Crystal; Symmetry; System; Theory; Remark; Result
GaN; -; W interstitial defect, M_tot = 0 μ_B at q = +4, M_tot = 1 μ_B at q = +3, metastable state at q = +3; HSE06 + one-dimensional multiphonon theory; "the carrier changes its orbital on the way; from an extrapolated curve; other routes probably dominate; such values missed their lab check badly, and real capture can be far faster"; "σn(T = 300 K) for direct multiphonon capture of an electron at a defect of charge +4 1.5e-15 cm²; σn(T = 150 K) for direct multiphonon capture of an electron at a defect of charge +4 5.6e-16 cm²; σn(T = 450 K) for direct multiphonon capture of an electron at a defect of charge +4 3.5e-15 cm²; Cn (300 K, direct multiphonon capture, defect charge q = +4 before capture) 4e-08 cm³/s; activation energy of the electron capture cross-section near 300 K, charge state +4 0.05 eV"
InGaZnO₄; P2/m; Se on the O site, ordered-cation cell, O site, neighbours 1 Ga + 3 In, d_avg = 2.15 Å, M = 1 μB (q = +1), M = 0 μB (q = 0), metastable at q = +1; DD-r2SCAN + one-dimensional multiphonon theory with HSE06 coupling; "one charge is never the lowest (negative U); from an extrapolated curve; other routes probably dominate; such values missed their lab check badly, and real capture can be far faster"; hole capture cross section by direct multiphonon emission at 300 K for the defect in charge state 0 1e-17 cm²